Computed values

amorphous InGaZnO4 (cooled at 270 K/ps), O atom (bonded to 3 In and 1 Zn; 2.50 Å from the defect) at an O vacancy (charge +2; the missing O was bonded to 2 In and 1 Ga; nearest metals In at 2.6 Å, In at 2.6 Å, Zn at 2.8 Å, In at 2.9 Å and Ga at 3.1 Å) / LAK on r2SCAN geometries (remark: such values missed their lab check; a learned potential made the glass; the sign means little, as η is near 1) / C_Q(¹⁷O) 2.17 MHz
amorphous 5:1:3 indium-gallium-zinc oxide, O atom (bonded to 3 In and 1 Zn at 2.00 to 2.22 Å), no defects, quench #2 / LAK on r2SCAN geometries (remark: such values missed their lab check; a learned potential made the glass; the sign means little, as η is near 1) / C_Q(¹⁷O) 2.09 MHz
amorphous indium-gallium oxide (1:2 In:Ga), O atom (bonded to 2 In and 1 Ga at 1.81 to 2.10 Å), no defects, quench #1 / r2SCAN with semicore states (remark: such values missed their lab check; a learned potential made the glass) / C_Q(¹⁷O) 5.00 MHz
amorphous In-Ga-Zn oxide (In:Ga:Zn = 1:3:6), O atom (bonded to 1 Ga and 2 Zn; 2.86 Å from the defect) at an O vacancy holding one H (charge +1; as H on metal; the missing O was bonded to 1 In and 2 Zn; nearest metals Zn at 1.9 Å, In at 2.1 Å, Zn at 2.4 Å, Zn at 3.0 Å and Zn at 3.0 Å) / HSE06 on r2SCAN geometries (remark: such values missed their lab check; a learned potential made the glass) / C_Q(¹⁷O) 5.04 MHz
amorphous In-Ga oxide (In:Ga = 1:1), O atom (bonded to 1 In and 2 Ga; 2.39 Å from the defect) at interstitial H (charge -1; as H on metal; nearest metals In at 1.8 Å, Ga at 2.1 Å, In at 2.3 Å, Ga at 3.3 Å and In at 3.4 Å) / LAK on r2SCAN geometries (remark: such values missed their lab check; a learned potential made the glass; usually not the lowest form at this charge) / C_Q(¹⁷O) 5.21 MHz
amorphous 1:2:1 indium-gallium-zinc oxide, O atom (bonded to 3 Ga; 3.76 Å from the defect) at interstitial H (charge -1; as a hydroxyl; nearest metals Zn at 2.4 Å, Ga at 2.5 Å, Zn at 2.6 Å, Ga at 2.7 Å and Zn at 2.7 Å) / LAK on r2SCAN geometries (remark: such values missed their lab check; a learned potential made the glass; it may ionize in a larger cell; metals trap two of the electrons, and in HSE06 such forms are almost never as stable as charge +1) / C_Q(¹⁷O) 4.37 MHz
amorphous 1:1:2 indium-gallium-zinc oxide, O atom (bonded to 2 In and 1 Zn; 3.61 Å from the defect) at an O vacancy (charge 0; the missing O was bonded to 1 Ga and 2 Zn; nearest metals Ga at 1.5 Å, Zn at 1.6 Å, Zn at 1.7 Å, Zn at 3.2 Å and Ga at 3.3 Å) / LAK on r2SCAN geometries (remark: such values missed their lab check; a learned potential made the glass) / C_Q(¹⁷O) 4.86 MHz
amorphous indium-zinc oxide (1:3 In:Zn), O atom (bonded to 3 In and 1 Zn at 1.92 to 2.38 Å), no defects, quench #2 / LAK on r2SCAN geometries (remark: such values missed their lab check; a learned potential made the glass) / C_Q(¹⁷O) -1.40 MHz
amorphous In-Ga oxide (In:Ga = 2:1), O atom (neighbours Ga at 1.91 Å (which has 4 O), In at 2.15 Å (4 O), In at 2.23 Å (6 O), In at 2.30 Å (5 O); 2.61 Å from the defect) at an O vacancy holding one H (charge -1; as H on metal; the missing O was bonded to 3 In and 1 Ga; nearest metals In at 1.7 Å, Ga at 2.2 Å, In at 2.2 Å, Ga at 2.5 Å and Ga at 3.5 Å) / HSE06 on r2SCAN geometries (remark: such values missed their lab check; a learned potential made the glass; metals trap two of the electrons, and in HSE06 such forms are almost never as stable as charge +1; the sign means little, as η is near 1) / C_Q(¹⁷O) 1.82 MHz / asymmetry parameter of the nuclear quadrupole interaction 1
amorphous 3:1:2 indium-gallium-zinc oxide, O atom (bonded to 3 In and 1 Zn at 2.02 to 2.27 Å), no defects, quench #5 / LAK on r2SCAN geometries (remark: such values missed their lab check; a learned potential made the glass) / C_Q(¹⁷O) -0.97 MHz
amorphous 2:1:1 indium-gallium-zinc oxide, O atom (bonded to 3 In at 2.05 to 2.13 Å), no defects, quench #6 / HSE06 on r2SCAN geometries (remark: such values missed their lab check; a learned potential made the glass) / C_Q(¹⁷O) 4.77 MHz
amorphous gallium-zinc oxide (1:2 Ga:Zn), O atom (of a hydroxyl; neighbours Ga at 1.97 Å (which has 4 O), Zn at 1.98 Å (4 O); H at 0.979 Å; 0.98 Å from the defect) at interstitial H (charge +1; as a hydroxyl; nearest metals Zn at 2.3 Å, Ga at 2.4 Å, Ga at 2.8 Å, Zn at 3.0 Å and Zn at 3.1 Å) / LAK on r2SCAN geometries (remark: such values missed their lab check; a learned potential made the glass; includes a lasting rearrangement of the glass) / C_Q(¹⁷O) 6.50 MHz / asymmetry parameter of the nuclear quadrupole interaction 0.78
amorphous In-Ga-Zn oxide (In:Ga:Zn = 2:1:3), O atom (bonded to 4 In at 2.03 to 2.35 Å), defect-free, quenched sample 2 / r²SCAN (remark: such values missed their lab check; a learned potential made the glass) / C_Q(¹⁷O) -1.65 MHz / asymmetry parameter of the nuclear quadrupole interaction 0.76
amorphous indium-zinc oxide (1:1 In:Zn), O atom (bonded to 2 In and 2 Zn; 3.83 Å from the defect) at interstitial H (charge +1; as a hydroxyl; nearest metals In at 2.6 Å, Zn at 2.6 Å, In at 2.7 Å, In at 2.9 Å and In at 3.0 Å) / r²SCAN (remark: such values missed their lab check; a learned potential made the glass; includes a lasting rearrangement of the glass) / C_Q(¹⁷O) -2.55 MHz / asymmetry parameter of the nuclear quadrupole interaction 0.64
amorphous In-Ga-Zn oxide (In:Ga:Zn = 3:1:1), O atom (bonded to 2 In and 2 Ga; 3.79 Å from the defect) at interstitial H (charge -1; as a hydroxyl; nearest metals Zn at 2.3 Å, Zn at 2.4 Å, Ga at 2.5 Å, Ga at 2.6 Å and In at 2.6 Å) / HSE06 on r2SCAN geometries (remark: such values missed their lab check; a learned potential made the glass; it may ionize in a larger cell; metals trap two of the electrons, and in HSE06 such forms are almost never as stable as charge +1) / C_Q(¹⁷O) -2.03 MHz
amorphous In-Ga-Zn oxide (In:Ga:Zn = 10:1:1), O atom (bonded to 4 In; 3.60 Å from the defect) at interstitial H (charge +1; as a hydroxyl; nearest metals In at 2.5 Å, In at 2.6 Å, In at 2.6 Å, In at 2.9 Å and In at 3.1 Å) / HSE06 on r2SCAN geometries (remark: such values missed their lab check; a learned potential made the glass) / C_Q(¹⁷O) -2.92 MHz
amorphous 1:3:2 indium-gallium-zinc oxide, O atom (bonded to 1 In and 2 Ga; 3.21 Å from the defect) at interstitial H (charge -1; as a hydroxyl; nearest metals Zn at 2.4 Å, Zn at 2.5 Å, Ga at 2.5 Å, Zn at 2.8 Å and In at 3.1 Å) / HSE06 on r2SCAN geometries (remark: such values missed their lab check; a learned potential made the glass; metals trap two of the electrons, and in HSE06 such forms are almost never as stable as charge +1; includes a lasting rearrangement of the glass) / C_Q(¹⁷O) 3.64 MHz
amorphous In-Zn oxide (In:Zn = 1:2), O atom (bonded to 1 In and 3 Zn at 1.93 to 2.22 Å), defect-free, quenched sample 1 / r²SCAN (remark: such values missed their lab check; a learned potential made the glass) / C_Q(¹⁷O) 2.00 MHz / asymmetry parameter of the nuclear quadrupole interaction 0.60